Calculated properties

Crystal; Symmetry; Case; Functional; Remark; Gallium-69 contact hyperfine constant [MHz]; Ga-69 dipolar hyperfine constant A_dip (A∥ = A_iso + 2A_dip) [MHz]
wurtzite gallium nitride; P63mc, hexagonal; Cd-for-Ga substitution next to a Mn-for-Ga substitution (Cd_Ga–Mn_Ga), charge 0, spin 3/2, about Cs symmetry, nucleus: Ga with 4 N at 1.93 to 2.00 Å, 3.17 Å from the atom with the most spin; HSE06; the isotropic part lacks core polarization; 17.3; 0.84